{"compound": "K2CaCdBiSb", "space_group": "I212121", "method": "r2SCAN", "remark": "without LO-TO splitting", "highest Γ-point phonon frequency [1/cm]": 203}
{"compound": "Sb4Te4SeS", "space_group": "P2/m", "method": "MACE-MPA-0+D3(BJ) (machine-learned potential)", "remark": "without LO-TO splitting", "highest Γ-point phonon frequency [1/cm]": 193}
{"compound": "Ga2InNSb2", "space_group": "Imm2", "method": "LDA", "remark": "without LO-TO splitting", "highest Γ-point phonon frequency [1/cm]": 591}
{"compound": "InGa3P3Bi", "space_group": "R3m", "method": "r2SCAN", "remark": "without LO-TO splitting", "highest Γ-point phonon frequency [1/cm]": 361}
{"compound": "NaMg2AlS4", "space_group": "I-42m", "method": "PET-OMat-S (machine-learned potential)", "remark": "without LO-TO splitting", "highest Γ-point phonon frequency [1/cm]": 420}
{"compound": "CaMg2Ga2N4", "space_group": "Cm", "method": "r2SCAN", "remark": "without LO-TO splitting", "highest Γ-point phonon frequency [1/cm]": 750}
{"compound": "RbB2NbO6", "space_group": "R-3", "method": "r2SCAN", "remark": "without LO-TO splitting", "highest Γ-point phonon frequency [1/cm]": 1220}
{"compound": "Ca2Al3Ge", "space_group": "P-6m2", "method": "SevenNet-0 (machine-learned potential)", "remark": "doubtful: it relaxed to a cell whose proportions differ from the given one's by over 8%; without LO-TO splitting", "highest Γ-point phonon frequency [1/cm]": 336}